DFT results

crystal; system; theory; remark; quadrupole coupling C_Q of ¹⁷O [MHz]
amorphous In-Ga-Zn oxide (In:Ga:Zn = 2:1:1); "O atom (bonded to 1 Ga and 3 Zn; 2.89 Å from the defect) at an O vacancy (charge +2; the missing O was bonded to 2 Ga and 1 Zn; nearest metals Zn at 2.0 Å, Ga at 2.2 Å, Ga at 2.3 Å, Ga at 2.5 Å and Ga at 3.3 Å)"; LAK on r2SCAN geometries; "such values missed their lab check; a learned potential made the glass"; -2.64